{"formula": "Cs3SnF5", "sg": "Pm", "xc": "PBEsol, quasi-harmonic to first order", "mean linear thermal expansion at 300 K by PBEsol [10⁻⁶/K]": 46.9, "mean Grüneisen parameter at 300 K by PBEsol": 1.32, "thermal pressure coefficient at 300 K by PBEsol [MPa/K]": 2.08}
{"formula": "PbSb2O6-type SrSb2O6", "sg": "P-31m", "xc": "PBEsol, quasi-harmonic to first order", "mean linear thermal expansion at 300 K by PBEsol [10⁻⁶/K]": 5.9, "mean linear thermal expansion from 300 to 1000 K by PBEsol [10⁻⁶/K]": 7.2, "mean Grüneisen parameter at 300 K by PBEsol": 0.70}
{"formula": "scheelite HfGeO4", "xc": "PBEsol, quasi-harmonic to first order", "mean linear thermal expansion at 300 K by PBEsol [10⁻⁶/K]": 4.9, "mean linear thermal expansion from 300 to 1000 K by PBEsol [10⁻⁶/K]": 6.3, "mean Grüneisen parameter at 300 K by PBEsol": 1.13, "thermal pressure coefficient at 300 K by PBEsol [MPa/K]": 3.29, "thermal expansion along a at 300 K by PBEsol [10⁻⁶/K]": 3.8, "thermal expansion along b at 300 K by PBEsol [10⁻⁶/K]": 3.8}
{"formula": "CsGaH4", "sg": "Pnma", "xc": "PBEsol, quasi-harmonic to first order", "mean linear thermal expansion at 300 K by PBEsol [10⁻⁶/K]": 66.3, "mean Grüneisen parameter at 300 K by PBEsol": 1.42, "thermal pressure coefficient at 300 K by PBEsol [MPa/K]": 1.84}
{"formula": "Al2SiCN2", "sg": "R3m", "xc": "PBEsol, quasi-harmonic to first order", "mean linear thermal expansion at 300 K by PBEsol [10⁻⁶/K]": 3.0, "mean linear thermal expansion from 300 to 1000 K by PBEsol [10⁻⁶/K]": 4.9, "mean Grüneisen parameter at 300 K by PBEsol": 0.78, "thermal pressure coefficient at 300 K by PBEsol [MPa/K]": 1.84}
{"formula": "Mg4Zr5Ni6", "sg": "Amm2", "xc": "PBEsol, quasi-harmonic to first order", "mean linear thermal expansion at 300 K by PBEsol [10⁻⁶/K]": 10.6, "mean linear thermal expansion from 300 to 1000 K by PBEsol [10⁻⁶/K]": 11.2, "mean Grüneisen parameter at 300 K by PBEsol": 1.43}
{"formula": "RhHgPb", "sg": "P4/mbm", "xc": "PBEsol, quasi-harmonic to first order", "mean linear thermal expansion at 300 K by PBEsol [10⁻⁶/K]": 13.3, "mean linear thermal expansion from 300 to 1000 K by PBEsol [10⁻⁶/K]": 13.6, "mean Grüneisen parameter at 300 K by PBEsol": 1.94}
{"formula": "RbNaCdTe2", "sg": "I-4m2", "xc": "PBEsol, quasi-harmonic to first order", "mean linear thermal expansion at 300 K by PBEsol [10⁻⁶/K]": 32.9, "mean Grüneisen parameter at 300 K by PBEsol": 1.47, "thermal pressure coefficient at 300 K by PBEsol [MPa/K]": 1.76}
{"formula": "Sc2Pt5Be2Al", "sg": "P4/mbm", "xc": "PBEsol, quasi-harmonic to first order", "mean linear thermal expansion at 300 K by PBEsol [10⁻⁶/K]": 8.7, "mean linear thermal expansion from 300 to 1000 K by PBEsol [10⁻⁶/K]": 9.5, "mean Grüneisen parameter at 300 K by PBEsol": 1.89}
{"formula": "CuBS2", "sg": "I-42d", "xc": "PBEsol, quasi-harmonic to first order", "mean linear thermal expansion at 300 K by PBEsol [10⁻⁶/K]": 7.4, "mean linear thermal expansion from 300 to 1000 K by PBEsol [10⁻⁶/K]": 9.0, "mean Grüneisen parameter at 300 K by PBEsol": 1.19, "thermal pressure coefficient at 300 K by PBEsol [MPa/K]": 2.77, "thermal expansion along a at 300 K by PBEsol [10⁻⁶/K]": 11.1, "thermal expansion along b at 300 K by PBEsol [10⁻⁶/K]": 11.1}
{"formula": "V2CrBC2", "sg": "Cmcm", "xc": "PBEsol, quasi-harmonic to first order", "mean linear thermal expansion at 300 K by PBEsol [10⁻⁶/K]": 5.8, "mean linear thermal expansion from 300 to 1000 K by PBEsol [10⁻⁶/K]": 7.5, "mean Grüneisen parameter at 300 K by PBEsol": 1.63}
{"formula": "Rh4Pt2Al7", "sg": "R-3m", "xc": "PBEsol, quasi-harmonic to first order", "mean linear thermal expansion at 300 K by PBEsol [10⁻⁶/K]": 9.1, "mean linear thermal expansion from 300 to 1000 K by PBEsol [10⁻⁶/K]": 9.9, "mean Grüneisen parameter at 300 K by PBEsol": 1.93}